## TaWS$_3$Te (space group P3m1), +3% axial strain along [1$\bar{1}$00] at fixed cross-section
HSE06+D3(BJ) results
calculated bandgap energy: 0.00 eV

## RbNiSbF$_6$ (space group P3)
r²SCAN+rVV10 results
remark: doubtful: it relaxed to a cell whose proportions differ from the given one's by over 8%
max. atomic spin moment m$_s$: 1.736 μB

## Cd$_3$Zn$_2$STe$_4$ (space group Cm), -3.6% (010) biaxial strain
PET-MAD-S 1.6 (machine-learned potential) results
lowest optical-branch frequency at the BZ center (negative for an imaginary mode): 29.61 cm^-1

## Ta$_2$Nb$_2$Ru (space group I4/mmm)
vdW-DF-C09 results
average DOS within approximately ±0.4 eV of the Fermi level: 0.642 states/eV per atom

## RuRhAl (space group Cmcm), on the lattice of RuCoAl
r²SCAN+rVV10 results
average DOS within approximately ±0.2 eV of the Fermi level: 0.984 states/eV per atom

## hexagonal FeGe (space group P6/mmm)
MACE-MPA-0 (machine-learned potential) results
formation energy from the elements: -0.13 eV atom⁻¹

## SnTe (space group Pnma), -2% biaxial strain in the (100) plane
DFT-LDA results
calculated bandgap energy: 0.00 eV
experimental value: unstrained SnTe (phase not stated): band gap 0.3 eV (4.2 K, direct, band order inverted at L)

## SnGe$_2$C (space group R3m)
DFT-LDA results
volume: 18.4 Å³ per atom

## Nb$_3$VNi$_4$ (space group I4mm)
r²SCAN results
volume: 13.8 Å³ per atom

## Sc$_2$GeN (space group P6$_3$/mmc)
HSE results
calculated bandgap energy: 0.00 eV

## Sr$_5$AsP$_7$ (space group Cm)
r²SCAN results
volume: 26.3 Å³ per atom

## Al4GaN5 (space group Immm)
GGA-PBEsol results
bulk modulus: 257 GPa

## LaBrI$_2$ (space group Cmcm)
DFT-LDA results
conduction-band effective mass: 2.72 mₑ

## HfTh$_2$O$_3$I$_6$ (space group Cm)
MACE-MPA-0+D3(BJ) (machine-learned potential) results
volume: 26.8 Å³ per atom

## Ca$_2$PtO$_4$ (space group Imma)
PET-MAD-S 1.6 (machine-learned potential) results
volume: 14.1 Å³ per atom

## Sr$_2$TaNbF$_{14}$ (space group Pm), +0.75% (001) biaxial strain
r²SCAN results
calculated bandgap energy: 5.42 eV

## Sc5AgSe8 (space group F-43m)
PET-MAD-S 1.6 (machine-learned potential) results
isotropic aggregate V$_P$: 4.323 km s⁻¹
polycrystalline shear wave velocity: 1.938 km s⁻¹
Debye temperature derived from elastic moduli: 221.4 K

## BaBi$_2$Te$_4$ (space group R$\bar{3}$m)
vdW-DF3-opt1 results
conduction-band effective mass: 0.14 mₑ

## hexagonal Pd$_2$Si
HSE results
average DOS within approximately ±0.2 eV of the Fermi level: 0.163 states/eV per atom

## NbVAu$_2$ (space group P4/mmm), -0.75% (110) biaxial strain
GGA-PBEsol results
average DOS within approximately ±0.2 eV of the Fermi level: 1.101 states/eV per atom
average electron speed at the Fermi level: 3.511 10⁵ m/s
strain energy per atom: 1.894 meV atom⁻¹
avg. in-plane stress (+ = tension): -2.224 GPa

## HgInBiSe (space group R3m)
PET-OMAD-S (machine-learned potential) results
Hill shear modulus: 11.54 GPa
VRH-averaged elastic modulus E: 31.47 GPa
stiffness matrix element C11: 57.11 GPa
stiffness matrix element C12: 29.06 GPa
stiffness matrix element C13: 27.01 GPa
stiffness matrix element C33: 66.12 GPa

## MoSn$_2$Se$_6$ (space group C2/m)
r²SCAN+rVV10 results
magnetic moment per atom: 0.22 Bohr magnetons per atom

## Zn3CdSSeTe2 (space group Cm)
GGA-PBEsol results
formation energy from the elements: -0.51 eV atom⁻¹

## TlCu$_3$O$_2$ (space group P2), under an applied pressure of 5 GPa
r²SCAN results
c-axis length: 10.46 Å
D$_{calc}$: 8.021 g cm⁻³
average nearest-neighbor distance ⟨d$_{NN}$⟩: 1.942 Å
(V − V$_0$)/V$_0$: -8.466 %

## Zn3Hg3SeTe5 (space group Pmm2)
PET-OMat-S+D3(BJ) (machine-learned potential) results
volume: 30.6 Å³ per atom

## ZrTaSnS$_6$ (space group P3m1), under an applied pressure of 2 GPa
HISS results
calculated bandgap energy: 0.00 eV

## NbAl4 (space group R-3m)
r²SCAN+SOC results
average DOS within approximately ±0.2 eV of the Fermi level: 0.491 states/eV per atom

## GeSi$_7$ (space group Amm2)
r²SCAN results
remark: without LO-TO splitting
ω$_{max}$(Γ): 509 cm^-1

## BaCoSO (space group P2$_1$/m)
HSE results
volume: 19.5 Å³ per atom

## Ru$_3$Ga (space group I4/mmm)
r²SCAN results
D$_{calc}$: 11.34 g cm⁻³
average nearest-neighbor distance ⟨d$_{NN}$⟩: 2.625 Å
cell parameter a: 3.712 Å
c-axis length: 7.928 Å
mean bond length between the Ru site and its 12 nearest neighbours: 2.685 Å

## Pt$_2$Cu (space group C2/c)
HSE results
calculated bandgap energy: 0.00 eV

## Zr2TiSiO8 (space group C222)
GW (G₀W₀@r²SCAN) results
calculated bandgap energy: 4.52 eV